DFT results

formula	space group	measured	functional	result
nickel beryllide (NiBe)	#221	density 6.252 g/cm³ (X-ray density)	r2SCAN	ρ$_{calc}$ 6.48 g/cm³; energy above the convex hull of competing phases -81 meV atom⁻¹; cohesive energy (E$_{coh}$) 4.69 eV per atom; N(E$_{F}$) 0.45 per eV per atom
LaMgZnTaO6	P42/n	-	r2SCAN	ρ$_{calc}$ 7.14 g/cm³; cohesive energy (E$_{coh}$) 6.21 eV per atom
lithium dimolybdate (Li$_{2}$Mo$_{2}$O$_{7}$)	#36	-	r²SCAN+rVV10	ρ$_{calc}$ 4.25 g/cm³; energy above the convex hull of competing phases 178 meV atom⁻¹; cohesive energy (E$_{coh}$) 5.27 eV per atom
NaZr$_{4}$C$_{2}$N$_{8}$	#187	-	r2SCAN	ρ$_{calc}$ 4.55 g/cm³; energy above the convex hull of competing phases 207 meV atom⁻¹; cohesive energy (E$_{coh}$) 6.22 eV per atom; N(E$_{F}$) 0.12 per eV per atom
MgPdAu6	Fmmm	-	r2SCAN	ρ$_{calc}$ 15.98 g/cm³; energy above the convex hull of competing phases 20 meV atom⁻¹; cohesive energy (E$_{coh}$) 3.52 eV per atom; N(E$_{F}$) 0.30 per eV per atom
hollandite-type Mn$_{4}$KO$_{8}$	-	-	PBEsol	ρ$_{calc}$ 4.86 g/cm³; energy above the convex hull of competing phases -9 meV atom⁻¹; N(E$_{F}$) 0.26 per eV per atom
Pt$_{2}$W$_{4}$C$_{3}$	#194	-	r2SCAN	ρ$_{calc}$ 17.59 g/cm³; energy above the convex hull of competing phases 140 meV atom⁻¹; cohesive energy (E$_{coh}$) 7.44 eV per atom; N(E$_{F}$) 0.41 per eV per atom
MnFe$_{2}$Ge	#63	-	r2SCAN	ρ$_{calc}$ 7.82 g/cm³; energy above the convex hull of competing phases 61 meV atom⁻¹; cohesive energy (E$_{coh}$) 4.17 eV per atom; N(E$_{F}$) 0.70 per eV per atom
nitinol (TiNi)	#74	TiNi (high-temperature phase, Pm-3m): density 6.45 g/cm³ (Nitinol, near-equiatomic)	r2SCAN	ρ$_{calc}$ 6.46 g/cm³; cohesive energy (E$_{coh}$) 4.98 eV per atom; N(E$_{F}$) 0.911 per eV per atom
Ho$_{2}$OCl$_{3}$	#12	-	r²SCAN+rVV10	ρ$_{calc}$ 5.91 g/cm³; energy above the convex hull of competing phases -4 meV atom⁻¹
Mn3In3TiSbO12	P1	-	r²SCAN+U	ρ$_{calc}$ 6.09 g/cm³; energy above the convex hull of competing phases 53 meV atom⁻¹
Zr$_{5}$CsO$_{2}$N$_{4}$	#164	-	r2SCAN	ρ$_{calc}$ 6.93 g/cm³; energy above the convex hull of competing phases 115 meV atom⁻¹; cohesive energy (E$_{coh}$) 6.62 eV per atom; N(E$_{F}$) 0.33 per eV per atom